Relaxed structures from a DFT study of Te on Se's site in free-standing monolayer 1T-HfSe2

They can include metastable forms and reference structures, such as a clean host or a free molecule. Learned potentials proposed many of the starting structures, and made any amorphous part.

A slab (Hf36Se71Te, charge +1, net moment 1 μB), relaxed in HSE06:
108
Lattice="22.623 0 0 -11.3115 19.5921 0 0 0 19" pbc="T T F"
Se 1.868 1.099 7.833
Se 5.65 1.092 7.788
Se 9.425 1.093 7.774
Se 13.199 1.093 7.773
Se 16.975 1.092 7.785
Se 20.759 1.101 7.832
Se 0 4.335 7.832
Se 3.779 4.359 7.801
Se 7.541 4.356 7.788
Se 11.31 4.356 7.781
Se 15.08 4.354 7.783
Se 18.844 4.358 7.798
Se -1.882 7.615 7.783
Se 1.885 7.613 7.788
Se 5.658 7.618 7.787
Se 9.424 7.617 7.785
Se 13.193 7.617 7.779
Se 16.963 7.62 7.778
Se -3.771 10.883 7.768
Se 0.001 10.882 7.768
Se 3.774 10.882 7.773
Se 7.542 10.882 7.779
Se 11.308 10.881 7.778
Se 15.078 10.882 7.772
Se 1.888 14.15 7.763
Se 5.66 14.15 7.772
Se 9.425 14.147 7.781
Se 13.196 14.146 7.777
Se -5.658 14.15 7.768
Se -1.885 14.15 7.762
Se -7.544 17.421 7.782
Se -3.772 17.418 7.768
Se 0.001 17.418 7.763
Se 3.774 17.418 7.767
Se 7.548 17.42 7.784
Se 11.311 17.406 7.797
Hf 9.43 3.265 9.34
Hf 13.193 3.265 9.339
Hf -3.778 6.544 9.346
Hf 11.311 6.532 9.344
Hf 15.077 6.535 9.341
Hf -5.659 9.799 9.33
Hf -1.888 9.801 9.329
Hf 1.883 9.801 9.331
Hf 5.658 9.8 9.339
Hf 9.427 9.795 9.342
Hf 13.196 9.796 9.336
Hf -7.541 13.058 9.33
Hf -3.771 13.061 9.323
Hf -0.001 13.063 9.321
Hf 3.768 13.062 9.326
Hf 7.54 13.059 9.337
Hf 11.312 13.055 9.338
Hf -9.42 16.314 9.345
Hf -5.653 16.322 9.329
Hf -1.885 16.324 9.321
Hf 1.883 16.325 9.321
Hf 5.652 16.324 9.329
Hf -3.768 19.587 9.332
Hf -0.001 19.589 9.326
Hf 3.767 19.589 9.329
Hf 1.92 3.286 9.365
Hf 5.67 3.263 9.355
Hf 16.954 3.268 9.352
Hf 20.704 3.286 9.367
Hf -0.004 6.54 9.358
Hf 3.776 6.545 9.355
Hf 7.545 6.533 9.352
Hf 9.422 16.315 9.35
Hf -7.535 19.583 9.357
Hf 7.532 19.586 9.351
Hf 11.312 19.554 9.368
Se 3.79 2.169 10.92
Se 7.548 2.168 10.903
Se 11.31 2.169 10.895
Se 15.072 2.168 10.9
Se 18.825 2.168 10.918
Se 5.659 5.444 10.909
Se 9.428 5.438 10.904
Se 13.193 5.44 10.899
Se 16.958 5.447 10.903
Se -1.901 5.472 10.915
Se 1.89 5.464 10.919
Se -3.775 8.72 10.895
Se -0.003 8.723 10.899
Se 3.767 8.719 10.902
Se 7.538 8.711 10.903
Se 11.311 8.707 10.9
Se 15.08 8.71 10.895
Se -5.654 11.974 10.887
Se -1.886 11.977 10.884
Se 1.882 11.978 10.885
Se 5.649 11.975 10.893
Se 9.423 11.971 10.898
Se 13.198 11.97 10.894
Se -7.533 15.227 10.894
Se -3.767 15.235 10.884
Se -0.001 15.238 10.881
Se 3.765 15.238 10.885
Se 7.529 15.232 10.899
Se 11.311 15.227 10.901
Se -9.407 18.474 10.915
Se -5.645 18.493 10.899
Se -1.883 18.498 10.886
Se 1.882 18.498 10.885
Se 5.643 18.496 10.898
Se 9.404 18.481 10.917
Te -0.006 2.171 11.238

A slab (Hf36Se71Te, charge -1, net moment 1 μB), relaxed in HSE06:
108
Lattice="22.623 0 0 -11.3115 19.5921 0 0 0 19" pbc="T T F"
Se 11.31 4.351 7.743
Se 9.423 7.618 7.747
Se 13.197 7.617 7.747
Se -0.001 10.881 7.748
Se 7.539 10.886 7.744
Se 11.31 10.887 7.749
Se 15.082 10.885 7.743
Se -1.887 14.15 7.749
Se 1.885 14.15 7.75
Se 1.863 1.099 7.845
Se 5.643 1.087 7.776
Se 9.422 1.087 7.753
Se 13.198 1.087 7.753
Se 16.977 1.087 7.778
Se 20.756 1.1 7.845
Se -0.002 4.329 7.844
Se 3.766 4.351 7.784
Se 7.536 4.351 7.76
Se 15.084 4.351 7.761
Se 18.854 4.351 7.785
Se -1.881 7.609 7.775
Se 1.878 7.609 7.774
Se 5.651 7.617 7.759
Se 16.969 7.617 7.759
Se -3.77 10.883 7.752
Se 3.767 10.883 7.752
Se -5.658 14.153 7.753
Se 5.655 14.153 7.754
Se 9.425 14.154 7.762
Se 13.195 14.154 7.762
Se -7.548 17.425 7.778
Se -3.776 17.417 7.751
Se -0.001 17.416 7.75
Se 3.773 17.417 7.752
Se 7.545 17.425 7.779
Se 11.31 17.417 7.788
Hf 7.539 0.002 9.318
Hf 11.309 0.001 9.309
Hf 15.078 0.002 9.319
Hf 5.658 3.265 9.335
Hf 9.424 3.265 9.309
Hf 13.195 3.266 9.31
Hf 16.961 3.267 9.338
Hf -3.773 6.535 9.335
Hf 3.776 6.534 9.335
Hf 7.543 6.53 9.309
Hf 11.311 6.53 9.303
Hf 15.08 6.531 9.31
Hf -1.888 9.796 9.314
Hf 1.886 9.796 9.315
Hf 5.655 9.796 9.31
Hf 9.425 9.795 9.304
Hf 13.195 9.795 9.304
Hf 16.965 9.795 9.309
Hf -7.542 13.06 9.31
Hf -3.773 13.06 9.308
Hf -0.002 13.06 9.306
Hf 3.769 13.061 9.308
Hf 7.54 13.06 9.311
Hf 11.311 13.059 9.313
Hf -9.425 16.32 9.34
Hf -5.656 16.326 9.318
Hf -1.887 16.327 9.307
Hf 1.884 16.327 9.308
Hf 5.654 16.325 9.318
Hf 9.422 16.32 9.34
Hf 1.91 3.28 9.386
Hf 20.708 3.282 9.388
Hf 0.002 6.537 9.354
Hf -7.54 19.588 9.356
Hf 7.532 19.589 9.357
Hf 11.307 19.557 9.386
Se 3.81 2.17 10.916
Se 7.555 2.174 10.886
Se 11.31 2.174 10.866
Se 15.064 2.174 10.887
Se 18.81 2.171 10.917
Se 9.428 5.443 10.866
Se 13.191 5.444 10.866
Se -1.901 5.482 10.916
Se 1.899 5.481 10.915
Se 5.668 5.45 10.885
Se 16.951 5.451 10.885
Se -3.777 8.723 10.885
Se -0.002 8.727 10.886
Se 3.774 8.723 10.885
Se 7.543 8.709 10.865
Se 11.31 8.706 10.867
Se 15.078 8.71 10.865
Se -5.655 11.973 10.866
Se -1.887 11.978 10.867
Se 1.883 11.978 10.867
Se 5.651 11.973 10.866
Se 9.424 11.967 10.868
Se 13.197 11.967 10.867
Se -7.531 15.225 10.887
Se -3.767 15.234 10.868
Se -0.002 15.237 10.869
Se 3.763 15.234 10.869
Se 7.528 15.225 10.888
Se 11.31 15.221 10.887
Se -9.402 18.471 10.918
Se -5.64 18.493 10.889
Se -1.881 18.5 10.869
Se 1.878 18.5 10.869
Se 5.637 18.493 10.891
Se 9.399 18.471 10.919
Te -0.001 2.177 11.257
